Simulation summary

Q: What does HSE06+D3 give for monoclinic Si2H4O2SSe (Pc, No. 7)?
A: The average Si-site bond length (2 nearest neighbors) is 1.470 angstrom.